Crystal, Symmetry, System, Theory, Remark, "Near-Fermi-level density of states (DOS, window half-width ≈ 0.2 eV) [states/eV per atom]"
ZrSn2, Fddd, "(010) surface, 9.7 Å film", r2SCAN, -, 0.541
PtSeTe, P3m1, "(11-20) surface plane, 5.9 Å film", PBE, doubtful, 0.389
AlNiY, P-62m, "(10-10) surface plane, 6.0 Å film", PBE, -, 0.869
ZrHf2C3, P-3m1, "(10-10) surface plane, 8.5 Å film", PBE, -, 0.643
PtRh, R-3m, "(10-10) surface plane, 5.5 Å film", PBEsol, -, 1.833
ruthenium dioxide, P42/mnm, -, PBE, -, 0.554
Si3CGe2, P3m1, "(11-20) surface plane, 5.4 Å film", LDA, -, 0.406
Cu3Pt, Pm-3m, "(111) surface, 6.5 Å film", LDA, doubtful, 0.302